compound  case  functional  remark  mean inverse phonon lifetime at 2 THz from defect-induced force-constant changes alone [ns⁻¹]  mean inverse phonon lifetime at 3 THz from defect-induced force-constant changes alone [ns⁻¹]  mean inverse phonon lifetime at 4 THz from defect-induced force-constant changes alone [ns⁻¹]  mean inverse phonon lifetime at 6 THz from defect-induced force-constant changes alone [ns⁻¹]  mean inverse phonon lifetime at 8 THz from defect-induced force-constant changes alone [ns⁻¹]  mean inverse phonon lifetime at 12 THz from defect-induced force-constant changes alone [ns⁻¹]
zinc-blende SiC  lead-for-silicon substitution (PbSi), electrically neutral, 1x10^20 defects/cc  PBEsol (partly with r2SCAN force constants) + T-matrix and Boltzmann transport  the same calculation in r2SCAN missed its lab check; from a small supercell, whose images affect the defect strongly  0.028  0.20  1.0  17  83  23